Calculated properties

Calculations on beta-NaFeO2-type ZnGeN2(100) surface (13.6 Å thick film) with PBE0@PBE yield an electron affinity of 3.7 eV.